DFT results

Calculations on HfS₄Se₂Sr₂Zr (space group P2₁/c, monoclinic) with r²SCANh (remark: without LO-TO splitting) yield an ω_max(Γ) of 396 cm^-1.

Calculations on MnP₇Zn (space group P1, triclinic) with r²SCAN (remark: without LO-TO splitting) yield an ω_max(Γ) of 471 cm^-1.

Calculations on Cu₆GeLi₂O₁₂Ti₃ (space group P1̄, triclinic) with r²SCAN+U (remark: without LO-TO splitting) yield an ω_max(Γ) of 746 cm^-1.

Calculations on As₂SeTe₂ (space group R3̄m, rhombohedral) with HSE06+D3 (remark: without LO-TO splitting) yield an ω_max(Γ) of 237 cm^-1.

With r²SCAN, we obtain for Nb2Mo4O17 (space group P-1) (remark: without LO-TO splitting) an ω_max(Γ) of 1037 cm^-1.

Calculations on perovskite LaN₃W with r²SCANh (remark: without LO-TO splitting) yield an ω_max(Γ) of 1005 cm^-1.

With r²SCAN, we obtain for InPb₂Se₄Tl (space group C2/m, monoclinic) (remark: without LO-TO splitting) an ω_max(Γ) of 160 cm^-1.

With r²SCAN+U, we obtain for Cu₃GeNa₆O₁₂Ti₂ (space group P1̄, triclinic) (remark: without LO-TO splitting) an ω_max(Γ) of 697 cm^-1.